Simulation summary

Q: What does DFT-LDA give for a neutral Hf vacancy defect (Vac$_{\mathrm{Hf}}$) (site 1 of 2) in Al$_{3}$Ta$_{2}$Hf$_{4}$C$_{3}$ (C2/c, monoclinic) (24-atom cell, from the pure elements) (remark: doubtful: it includes the strain energy of another functional's geometry)?
A: The E$_{f}$ is 5.40 eV.

Task: estimate the SOGGA result for a substitutional Sn impurity at the In site (Sn$_{\mathrm{In}}$) in In$_{2}$Ni$_{6}$N (Fm-3m, cubic) (1 in 8).
Answer: substitution energy E$_{sub}$ -0.21 eV